## vanadyl arsenate [P4/n]
r²SCAN+U results
ρ: 4.08 g/cm3
formation energy with respect to competing phases: 6 meV/atom

## La2PtI2 [R-3m]
r²SCAN+rVV10 results
ρ: 6.86 g/cm3
crystal binding energy relative to isolated atoms: 4.99 eV atom⁻¹
electronic density of states at the Fermi level N(E_F): 0.22 per eV per atom

## NaCuHf₂Se₅ [Cmcm]
PBE results
ρ: 6.35 g/cm3
formation energy with respect to competing phases: -6 meV/atom
crystal binding energy relative to isolated atoms: 4.55 eV atom⁻¹

## tetragonal NaTaO3 [P4/mbm]
r2SCAN results
ρ: 7.05 g/cm3
formation energy with respect to competing phases: 8 meV/atom
crystal binding energy relative to isolated atoms: 6.40 eV atom⁻¹
experimental value: NaTaO3 (perovskite type, Pnma): density 7.119 g/cm³ (X-ray cell volume)